Fe3 Mn2 Pd1 (C2/m, no. 12) | MACE-MPA-0 (machine-learned potential) | bulk modulus B0 105 GPa
Mo1 S8 Ta2 W1 (P3m1, no. 156), As_S defect (site 6 of 8), 1 in 32 | r2SCAN+D3(BJ) | density of states within about 0.4 eV of the Fermi energy 0.402 states/eV per atom